EAM (force field) run on bcc Ta(111) surface, 4.8-Å-thick slab finished: specific surface energy = 2.55 J/m2 [lab value: Ta (bcc, Im-3m): mean surface energy = 2.8 J/m²]
PET-MAD-S 1.6 (machine-learned potential) run on monoclinic Ag2Te(010) surface, 9.1-Å-thick slab finished: specific surface energy = 0.23 J/m2
Stillinger-Weber (force field) run on zinc-blende ZnS in F-43m, (110) surface, 15.4 Å film finished: specific surface energy = 1.19 J/m2
GGA-PBEsol run on hafnium titanium nitride HfTi4N5 in I4/m, #87, (001) surface, 6.5-Å-thick slab (remark: doubtful: it includes the strain energy of another functional's geometry) finished: specific surface energy = 1.64 J/m2
PET-MAD-S 1.6 (machine-learned potential) run on sodium silver cobalt oxide NaAgCo2O4 in C2/m, #12, (010) surface, 7.2-Å-thick slab finished: specific surface energy = 1.77 J/m2
PET-OMAD-S (machine-learned potential) run on titanium tantalum silicide TiTaSi4 in C2/m, #12, (110) surface, 3.4-Å-thick slab finished: specific surface energy = 2.22 J/m2
PBE+D3(BJ) run on cubic Ag2O in Pn-3m, (111) surface, 10.9 Å film (remark: doubtful: it includes the strain energy of another functional's geometry) finished: specific surface energy = 0.74 J/m2
GGA-PBE run on Ni-Bi compound Ni3Bi4 in C2/m, #12, (001) surface, 11.1-Å-thick slab finished: specific surface energy = 0.39 J/m2
PET-MAD-S 1.6 (machine-learned potential) run on anatase TiO2(110) surface, 6.7-Å-thick slab finished: specific surface energy = 1.54 J/m2 [lab value: TiO2 (anatase, I41/amd): mean surface energy = 0.7 J/m²]
PET-OMat-S (machine-learned potential) run on hafnium titanium silicide HfTiSi2 in Pmn2_1, #31, (100) surface, 7.4-Å-thick slab finished: specific surface energy = 1.85 J/m2
LDA run on γ-TiCu in P4/nmm, (001) surface, 11.7 Å film (remark: doubtful: it includes the strain energy of another functional's geometry) finished: specific surface energy = 3.13 J/m2
GGA-PBEsol run on BaAgAs in P63/mmc, (11-20) surface, 6.8 Å film finished: specific surface energy = 0.85 J/m2
GGA-PBEsol run on tungsten molybdenum nitride WMo3N2 in Imm2, #44, (100) surface, 4.2-Å-thick slab finished: specific surface energy = 2.31 J/m2
GGA-PBE run on gallium aluminum nitride Ga4AlN5 in I-4, #82, (100) surface, 14.1-Å-thick slab (remark: doubtful: it includes the strain energy of another functional's geometry) finished: specific surface energy = 3.31 J/m2
r2SCAN+rVV10 run on alpha-Sr2VO4 in I4/mmm, (001) surface, 6.3 Å film (remark: doubtful: it includes the strain energy of another functional's geometry) finished: specific surface energy = 0.89 J/m2
LDA run on hafnium molybdenum phosphide HfMoP2 in Imm2, #44, (010) surface, 8.6-Å-thick slab (remark: doubtful: it includes the strain energy of another functional's geometry) finished: specific surface energy = 2.65 J/m2
GGA-PBEsol run on BeLiBO3(010) surface in P-1, #2, 4.0-Å-thick slab finished: specific surface energy = 1.32 J/m2
PET-OMAD-S (machine-learned potential) run on Pd2GeSi(100) surface in Pmn2_1, #31, 8.7-Å-thick slab finished: specific surface energy = 1.39 J/m2
MACE-MPA-0 (machine-learned potential) run on ZrGeTe in P4/nmm, (100) surface, 9.6 Å film finished: specific surface energy = 1.06 J/m2
GGA-PBEsol run on TiSiN2O(010) surface in Cc, #9, 11.6-Å-thick slab finished: specific surface energy = 1.59 J/m2
GGA-PBE run on Pd-Ni compound PdNi in R-3m, #166, (10-11) surface, 7.0-Å-thick slab finished: specific surface energy = 1.54 J/m2
GGA-PBEsol run on NiCdSn2 in P-3m1, (10-10) surface, 11.0 Å film finished: specific surface energy = 0.85 J/m2
CHGNet 0.3.0+D3(BJ) (machine-learned potential) run on HfTiO4 in C2/m, (001) surface, 12.9 Å film finished: specific surface energy = 0.68 J/m2
GGA-PBEsol run on BaScO2I in Cmcm, (100) surface, 9.1 Å film finished: specific surface energy = 1.15 J/m2
Vashishta (force field) run on wurtzite InP(10-10) surface in P6_3mc, #186, 14.3-Å-thick slab finished: specific surface energy = 0.50 J/m2 [lab value: InP (F-43m): surface energy = 0.86 J/m² ((110) face, fracture surface energy)]
GGA-PBEsol run on CuLaOSe(100) surface in P4/nmm, #129, 8.1-Å-thick slab (remark: doubtful: it includes the strain energy of another functional's geometry) finished: specific surface energy = 0.76 J/m2
PET-OMat-S (machine-learned potential) run on lead telluride PbTe in Fm-3m, #225, (110) surface, 13.5-Å-thick slab finished: specific surface energy = 0.21 J/m2
GGA-PBEsol run on Co2PdNi in R-3m, (11-20) surface, 5.1 Å film finished: specific surface energy = 2.32 J/m2
MACE-MPA-0 (machine-learned potential) run on SiO2(100) surface in Pna2_1, #33, 5.1-Å-thick slab finished: specific surface energy = 0.69 J/m2 [lab value: SiO2 (amorphous): mean surface energy = 0.26 J/m² (296 K, total surface energy, anhydrous, heat of solution)]
MACE-MPA-0 (machine-learned potential) run on CuAl2-type NiZr2(101) surface, 4.1-Å-thick slab finished: specific surface energy = 1.72 J/m2
GGA-PBEsol run on hafnium zirconium nitride HfZrN2 in P4/mmm, #123, (110) surface, 9.1-Å-thick slab (remark: doubtful: it includes the strain energy of another functional's geometry) finished: specific surface energy = 1.72 J/m2
revPBE run on silver indium telluride AgInTe2 in R3m, #160, (11-20) surface, 4.4-Å-thick slab (remark: doubtful: it includes the strain energy of another functional's geometry) finished: specific surface energy = 0.02 J/m2